* gamma-CuBr (space group F-43m): PET-OMat-S (machine-learned potential) B$_0$ 45 GPa [experiment: bulk modulus 39 GPa (zincblende)]
* TaNbO4 (space group P-421m): PET-OMat-S (machine-learned potential) B$_0$ 228 GPa
* tetragonal BaLiTeF (space group P4/nmm): SevenNet-l3i5 (machine-learned potential) B$_0$ 32 GPa
* CdZnTe2 (space group P3m1): DFT-PBEsol B$_0$ 45 GPa
* monoclinic Sr$_2$SiN$_2$Cl$_2$ (space group C2/m): r2SCAN+rVV10 B$_0$ 44 GPa
* orthorhombic ordered Sn$_{0.25}$Ge$_{0.25}$Si$_{0.5}$O$_2$ (space group Cmmm): MACE-MPA-0 (machine-learned potential) B$_0$ 231 GPa
* CsCl-type ScAl: MACE-MPA-0 (machine-learned potential) B$_0$ 85 GPa
* orthorhombic Ti-Ta-Mo compound TiTaMo$_2$ (space group Pmmm): EAM (force field) B$_0$ 202 GPa
* C15 Laves phase BaPd$_2$ (space group Fd$\bar{3}$m), lattice parameters set to BaRh$_2$ values: MACE-MPA-0 (machine-learned potential) B$_0$ 90 GPa
* tetragonal Cu$_2$PbNP (space group P4/mmm): PET-OMat-S (machine-learned potential) B$_0$ 82 GPa
* monoclinic hafnium niobium titanium oxide HfNbTi$_2$O$_8$ (space group Cm): SevenNet-l3i5 (machine-learned potential) B$_0$ 168 GPa
* MgCu2-type BaPt$_2$: PET-MAD-S 1.6 (machine-learned potential) B$_0$ 111 GPa